Computed values

Within r2SCAN+rVV10, YGe(010) (Cmcm) on WP$_{2}$(111) (Cmc2$_{1}$) is found to have an ideal work of separation of 2.61 J/m^2, a shortest film–substrate distance of 2.49 Å and a contact potential of -0.21 eV. an YNi$_{2}$(111) (Fd$\bar{3}$m)/AgCoO$_{2}$(0001) (P6$_{3}$/mmc) stack was studied in r2SCAN+rVV10 with HSE06 band edges (remark: this method failed a lab check: a barrier's change between two metals on one substrate), where its electron barrier height equals 0.56 eV and its hole barrier height equals 2.24 eV.